Calculated properties

Compound & Symmetry & Functional & Remark & ΔH_f [eV/atom] \\
\hline
orthorhombic Al3PAsSb & Imm2 & GGA-PBE & doubtful: it includes the strain energy of another functional's geometry & -0.37 \\
NiFe & R-3m & SevenNet-l3i5 (machine-learned potential) & - & 0.05 \\
monoclinic Sn2Ni3Mn3 & Pm & DFT-LDA & doubtful: it includes the strain energy of another functional's geometry & 0.09 \\
orthorhombic Zr3Pb2SrO9 & Amm2 & revPBE & doubtful: it includes the strain energy of another functional's geometry & -2.60 \\